Task: estimate the r²SCAN with semicore states result for a Zn atom (bonded to 4 O at 1.94 to 2.09 Å) in low-density a-InGaZnO4 model with ρ = 5.53 g·cm⁻³ (pristine, quenched model 3) (remark: such values missed their lab check; a learned potential made the glass).
Answer: ⁶⁷Zn quadrupolar coupling constant C_Q 21.2 MHz